{"compound": "spinel MgCo2O4", "system": "temperature: 300", "method": "Boltzmann equation in r2SCAN+U+rVV10", "orientation-averaged phonon thermal conductivity at room temperature calculated with vdW-corrected r²SCAN+U [W/mK]": 70.0, "smallest principal value of the lattice thermal conductivity tensor at room temperature from the Boltzmann transport equation with r²SCAN+U [W/mK]": 70.02, "κ_lat anisotropy ratio (max/min) at room temperature from BTE calculations using r2SCAN with a Hubbard U correction": 1.00, "average phonon linewidth-to-frequency ratio at room temperature from the Boltzmann transport equation with r2SCAN+U [%]": 0.40, "proportion of κ_lat due to intermode phonon tunnelling at room temperature (Boltzmann transport, r²SCAN+U) [%]": 2.00}
{"compound": "MnV3Cl8", "space_group": "P-3m1", "system": "temperature: 300", "method": "Boltzmann equation in r2SCAN+U+rVV10", "remark": "without scattering by spins", "orientation-averaged phonon thermal conductivity at room temperature calculated with vdW-corrected r²SCAN+U [W/mK]": 6.7, "smallest principal value of the lattice thermal conductivity tensor at room temperature from the Boltzmann transport equation with r²SCAN+U [W/mK]": 1.25, "κ_lat anisotropy ratio (max/min) at room temperature from BTE calculations using r2SCAN with a Hubbard U correction": 7.54}